First-principles data

We ran DFT (PBEsol) on Ag1 Cd2 Y3 in No. 164 and found that its near-Fermi-level density of states (DOS, window half-width ≈ 0.2 eV) is 1.081 states/eV per atom. We ran PET-OMAD-S (machine-learned potential) on W1 Zn2 Zr5 in No. 139 (remark: without LO-TO splitting) and found that its top zone-centre optical mode is 190 cm^-1. We ran r2SCAN meta-GGA on Au2 Cu3 Pd3 in No. 65 ((001) in-plane biaxial strain of +2%, no out-of-plane cell relaxation) and found that its mean nearest-neighbour (NN) spacing is 2.699 angstrom, its shortest bond length from Cu to its first coordination sphere is 2.641 angstrom and its first-shell Cu bond distance (max.) is 2.858 angstrom. We ran vdW-DF-C09 on Pt3 Se10 Sn1 Zr1 in No. 156 (+1.6% isotropic strain within the (0001) plane) and found that its near-Fermi-level density of states (DOS, window half-width ≈ 0.4 eV) is 0.218 states/eV per atom.